Pd4TlSb2As [No. 44] / r²SCAN / D(E_F) 0.39 per eV per atom
RbCuUTe3 [No. 63] / r²SCAN+rVV10 / absolute value of the spin moment μ_S at the U site (SOC included) 2.03 μB
YTaRh2Sb2 [No. 31] / r²SCAN / energy above the ground-state hull 0.0 meV per atom / cohesion energy 5.58 eV per atom / density 9.40 g/cc / spin-orbit-corrected formation energy per atom -0.901 eV per atom
CsKBi2O4 [No. 5] / r²SCAN / m_e* (DOS) 1.4 m_0 / effective conduction band density of states (300 K) 3.9e+19 cm⁻³ / ΔE to next CB 1.00 eV / effective mass of a hole (m*_h) 2.2 m_0 / DOS effective mass m*_DOS (holes) 2.9 m_0 / effective density of states at the valence band edge at 300 K 1.2e+20 cm⁻³
Y6PtAs2Se3 [No. 12] / r²SCAN / D(E_F) 0.48 per eV per atom
Cs2Sr2(CO3)3 [I213] / HSE / computed smallest direct gap 6.49 eV / bandgap calculated with spin–orbit coupling (SOC) 6.49 eV
CsPuO4 [No. 14] / r²SCAN / effective mass of electrons along the crystallographic c axis 2.3 m_0 / effective electron mass in the b direction 2.5 m_0
Mg3Ir2CuIn3 [P-62m] / r²SCAN / R(450 nm) 53 % / R(550 nm) 62 % / R(633 nm) 70 % / R(650 nm) 71 %
Mn6O7F5 [No. 1] / r²SCAN+U / net magnetic moment μ 0.83 Bohr magnetons per atom
Sr4AsPCl2 [P2/m] / r²SCAN+SOC / r²SCAN bandgap including SOC 1.58 eV
BaSr2CrO5 [No. 140] / r²SCAN+U / energy above the ground-state hull 0.0 meV per atom / density 5.30 g/cc
Mg3TiRh4 [No. 123] / r²SCAN / K_0 149 GPa
Ca2FeAlAsO3 [P4/nmm] / r²SCAN / mean atoms-in-molecules (AIM) basin volume for Ca 11.8 Å³ / mean atoms-in-molecules (AIM) basin volume for Fe 12.4 Å³ / mean atoms-in-molecules (AIM) basin volume for Al 3.4 Å³ / mean atoms-in-molecules (AIM) basin volume for As 25.4 Å³ / mean atoms-in-molecules (AIM) basin volume for O 14.0 Å³
Ba4U3O10 [No. 5] / r²SCAN+U / opposite-spin valence band edge below the VBM 3.07 eV / opposite-spin conduction band edge above the CBM 0.16 eV
RbHgPuS3 [No. 63] / r²SCAN+rVV10 shifted to the HSE06 gap / long-wavelength refractive index 2.31 / electronic dielectric constant 5.35 / n at 589 nm 2.57 / long-wavelength birefringence 0.237 / double refraction for 589 nm light 0.426 / E_onset (direct absorption, α = 1/μm) 2.11 eV
Ba10Cu5O17 [No. 2] / r²SCAN / net magnetic moment μ 0.00 Bohr magnetons per atom
La2AgGeSe5 [Cmc21] / r²SCAN+rVV10 / ħω_p 2.12 eV / Fermi-surface rms average of v_F 8.98 ×10⁵ m/s / bulk resistivity × electron mean free path 99.3 ×10⁻¹⁶ Ω m² / lowest Drude plasma frequency 0.10 eV / maximum plasma frequency 3.65 eV / resistivity–mean free path product along the best axis 33.3 ×10⁻¹⁶ Ω m²
Zr2Zn3 [P4/mbm] / r²SCAN / Zr 4d PDOS per atom integrated over occupied states 3.5 / occupied Zr 4d band centre relative to E_F -1.59 eV / Zn 3d PDOS per atom integrated over occupied states 9.9 / occupied Zn 3d band centre relative to E_F -7.28 eV
Al2BiAs [No. 122] / r²SCAN+rVV10 / cell volume per atom 26.8 Å³/atom
K2HgCl4·H2O [No. 55] / r²SCAN / electron effective mass 0.68 m_0
Sr2Mg [P4/mmm] / r²SCAN / formation enthalpy -0.03 eV per atom
Y8Ge5P [No. 82] / r²SCAN / volume-specific absorption cross-section σ_abs/V of a small sphere in H₂O (400–700 nm) 16 μm²/μm³ / volume-specific absorption cross-section σ_abs/V of a small sphere in H₂O (700–1350 nm) 4.8 μm²/μm³
Ba4InSn3 [Pmm2] / r²SCAN / C11 57.3 GPa / C12 18.5 GPa / C13 13.4 GPa / C22 53.3 GPa / C23 17.2 GPa / C33 51.1 GPa
C15H16O3S [Pc] / r²SCAN+rVV10 / formation enthalpy -0.16 eV per atom